Simulation summary

We ran AFQMC on cohesion (with the RPA's size correction) on chalcopyrite MgSnP2 and found that its AFQMC atomization energy per atom is 3.432 eV per atom and its correlation share of E_coh is 47 %.